r²SCAN gives Be2MgN2 (P-3m1, no. 164) a density ρ of 3.09 g/cm3, a ΔE vs. competing phases of -93 meV per atom and a cohesive energy of 4.99 eV atom⁻¹.

r²SCAN predicts that Ba3MgIr2O9 (P63/mmc) has a density ρ of 7.77 g/cm3, a ΔE vs. competing phases of 1 meV per atom, a cohesive energy of 5.31 eV atom⁻¹ and a DOS at EF of 0.30 per eV per atom.

r²SCAN gives Sc3SbTe2 (Immm) a density ρ of 5.55 g/cm3, a ΔE vs. competing phases of 42 meV per atom, a cohesive energy of 4.44 eV atom⁻¹ and a DOS at EF of 0.64 per eV per atom.

r²SCAN gives Ca2B6O11 (P21/c) a density ρ of 2.89 g/cm3, a ΔE vs. competing phases of -6 meV per atom and a cohesive energy of 6.68 eV atom⁻¹.

r²SCAN predicts that Sc2ZrOs2Cd (P4/mmm) has a density ρ of 10.01 g/cm3, a ΔE vs. competing phases of 6 meV per atom, a cohesive energy of 5.70 eV atom⁻¹ and a DOS at EF of 0.40 per eV per atom.

r²SCAN gives Sc5P3 (P63/mcm, no. 193) a density ρ of 3.67 g/cm3, a ΔE vs. competing phases of 18 meV per atom, a cohesive energy of 5.10 eV atom⁻¹ and a DOS at EF of 0.65 per eV per atom.

vdW-DF-cx predicts that hexagonal Bi2Ge2Te5 has a density ρ of 7.30 g/cm3 and a ΔE vs. competing phases of 6 meV per atom. Measurements on it find a density of 7.17 g/cm³ (trigonal, 293 K, from X-ray cell).

r²SCAN predicts that W5Si3N (P63/mcm, no. 193) has a density ρ of 14.20 g/cm3, a ΔE vs. competing phases of 340 meV per atom, a cohesive energy of 6.54 eV atom⁻¹ and a DOS at EF of 0.59 per eV per atom.

r²SCAN predicts that Ga2Ti2O7 (P-1) has a density ρ of 5.16 g/cm3, a ΔE vs. competing phases of 23 meV per atom and a cohesive energy of 5.92 eV atom⁻¹.

r²SCAN predicts that V3Ta2Si (P63/mmc, no. 194) has a density ρ of 10.32 g/cm3, a ΔE vs. competing phases of 36 meV per atom, a cohesive energy of 6.11 eV atom⁻¹ and a DOS at EF of 0.91 per eV per atom.

r²SCAN predicts that Li2SeO4 (R-3, no. 148) has a density ρ of 2.99 g/cm3, a ΔE vs. competing phases of -110 meV per atom and a cohesive energy of 4.00 eV atom⁻¹.

r²SCAN predicts that Tb5Ru2Te2 (Cmce) has a density ρ of 8.84 g/cm3, a ΔE vs. competing phases of 18 meV per atom and a DOS at EF of 0.42 per eV per atom.

r²SCAN gives LaBO3 (Pnma) a density ρ of 5.30 g/cm3, a ΔE vs. competing phases of -74 meV per atom and a cohesive energy of 7.05 eV atom⁻¹. Experimentally, LaBO3 (high-temperature monoclinic, P21/m) has a density of 5.12 g/cm³ (X-ray density).

r²SCAN+rVV10 gives kotulskite (PdTe) a density ρ of 9.04 g/cm3, a ΔE vs. competing phases of 15 meV per atom, a cohesive energy of 3.81 eV atom⁻¹ and a DOS at EF of 0.52 per eV per atom. In the lab, it shows a density of 9.18 g/cm³ (kotulskite, nickeline type) and a cohesive energy of 626 kJ/mol (heats of formation).

r²SCAN predicts that skutterudite Ir2Sn3S3 has a density ρ of 8.28 g/cm3, a ΔE vs. competing phases of -48 meV per atom and a cohesive energy of 4.67 eV atom⁻¹. Experimentally, IrSn1.5S1.5 (alloy, skutterudite-type) has a density of 8.42 g/cm³ (298 K, X-ray diffraction).

r²SCAN gives NbTi3C4 (Cmmm, no. 65) a density ρ of 5.66 g/cm3, a ΔE vs. competing phases of 1 meV per atom, a cohesive energy of 7.29 eV atom⁻¹ and a DOS at EF of 0.23 per eV per atom.

r²SCAN gives PtY3O (Cmcm, no. 63) a density ρ of 7.67 g/cm3, a ΔE vs. competing phases of 63 meV per atom, a cohesive energy of 6.00 eV atom⁻¹ and a DOS at EF of 0.67 per eV per atom.

r²SCANh predicts that Y2NS (R-3m, no. 166) has a density ρ of 5.26 g/cm3 and a ΔE vs. competing phases of 10 meV per atom.

r²SCAN gives Ga2Y4O (Cmce, no. 64) (ISPIN = 1) a density ρ of 5.26 g/cm3, a cohesive energy of 4.89 eV atom⁻¹ and a DOS at EF of 0.238 per eV per atom.

r²SCAN gives Al6NiLa (P4/mmm, no. 123) a density ρ of 4.02 g/cm3, a ΔE vs. competing phases of -12 meV per atom, a cohesive energy of 4.23 eV atom⁻¹ and a DOS at EF of 0.22 per eV per atom.

r²SCAN gives Ti4O (Pmmm, no. 47) a density ρ of 4.88 g/cm3, a ΔE vs. competing phases of 16 meV per atom, a cohesive energy of 5.52 eV atom⁻¹ and a DOS at EF of 0.66 per eV per atom.

optB86b-vdW gives WTaSe4 (P-6m2, no. 187) a density ρ of 8.85 g/cm3, a ΔE vs. competing phases of 17 meV per atom and a DOS at EF of 0.47 per eV per atom. As measured, W0.50Ta0.50Se2 (alloy, CdCl2 type, R-3m) has a density of 8.999 g/cm³ (powder, X-ray density).

r²SCAN predicts that W2Ag2O7 (P-1, no. 2) has a density ρ of 7.68 g/cm3, a ΔE vs. competing phases of -7 meV per atom and a cohesive energy of 5.52 eV atom⁻¹.

r²SCAN gives wurtz-stannite CdAg2SiS4 a density ρ of 4.53 g/cm3, a ΔE vs. competing phases of -13 meV per atom and a cohesive energy of 3.48 eV atom⁻¹.